Calculated properties

crystal & space group & system & functional & result \\
\hline
C$_8$H$_6$N$_2$S$_6$ & P2$_1$/c & at p = 0.5 GPa & r2SCAN+D3(BJ) & lowest zone-centre optic mode frequency (negative when imaginary) 27.01 1/cm \\
C$_{14}$H$_{10}$N$_2$ & P2$_1$/c & at p = 2 GPa & rVV10 & lowest zone-centre optic mode frequency (negative when imaginary) 66.62 1/cm \\
InGaAl4Bi4P2 & Cm & - & MACE-MPA-0+D3(BJ) (machine-learned potential) & lowest zone-centre optic mode frequency (negative when imaginary) 30.82 1/cm \\
potassium metathiosilicate & C2/m & - & PBEsol & lowest zone-centre optic mode frequency (negative when imaginary) 38.12 1/cm; orientationally averaged electronic relative permittivity ε$_r$,∞ 3.582; static refractive index n(0) averaged over directions 1.893 \\
Co$_4$AgNiAl$_2$ intermetallic & Cmmm & - & EAM (force field) & lowest zone-centre optic mode frequency (negative when imaginary) 74.27 1/cm \\
Ti$_6$CoCu intermetallic & I4/mmm & - & SevenNet-l3i5 (machine-learned potential) & lowest zone-centre optic mode frequency (negative when imaginary) 100.6 1/cm \\
sodium calcium yttrium sulfide (Na$_3$CaYS$_4$) & P$\bar{4}$3m & - & PBEsol & lowest zone-centre optic mode frequency (negative when imaginary) 65.07 1/cm; orientationally averaged electronic relative permittivity ε$_r$,∞ 3.984; static refractive index n(0) averaged over directions 1.996; extraordinary minus ordinary refractive index 0.000 \\
Pd$_2$AuSn intermetallic & P4/mmm & - & r2SCAN & lowest zone-centre optic mode frequency (negative when imaginary) 52.04 1/cm \\
YSn3N4 & P63/mmc & - & HSE06 & lowest zone-centre optic mode frequency (negative when imaginary) -56.38 1/cm \\
silver palladium oxide (Ag$_2$PdO$_2$) & Immm & (010) biaxial strain, ε = -1% & r2SCAN & lowest zone-centre optic mode frequency (negative when imaginary) 34.02 1/cm \\
Ru$_7$Co intermetallic & Fm$\bar{3}$m & - & SevenNet-l3i5 (machine-learned potential) & lowest zone-centre optic mode frequency (negative when imaginary) 62.45 1/cm \\
TiZr$_2$Ru$_4$Ge$_2$Si$_2$ & Immm & - & PBEsol & lowest zone-centre optic mode frequency (negative when imaginary) 103.5 1/cm \\